DFT results

compound	symmetry	functional	minimum direct band gap (evGW0) [eV]
CaLaMgTaO6	P-1	evGW0 from r2SCAN	7.28
monoclinic Hf₂ON₂	C2/c	evGW0 from r2SCAN	3.54
TlBaF5	P212121	evGW0 from r2SCAN	6.01
monoclinic TlCd₅O₇H₆F₅	Pm	evGW0 from r2SCAN	3.40